compound & case & method & remark & integrated s spin density within the atom's PAW sphere [electrons] & on-site p spin magnetisation within the PAW radius [electrons] & net spin of d character in the atom's projector augmented-wave sphere [electrons] \\
\hline
InGaZnO$_{4}$ in a low-density amorphous state at 4.75 g/cm³ & In atom (neighbours O at 2.07, 2.10, 2.11, 2.23, 2.41 and 2.54 Å; nearest metal In at 3.13 Å; 5.54 Å from the defect) at an O vacancy holding one H (charge 0; as H on metal; the missing O was bonded to 3 In; nearest metals In at 2.3 Å, In at 2.3 Å, In at 3.0 Å, Zn at 3.2 Å and Ga at 3.2 Å) & r2SCAN & a learned potential made the glass; this form is never the stable one in HSE06 & 0.003 & -0.001 & 0.000 \\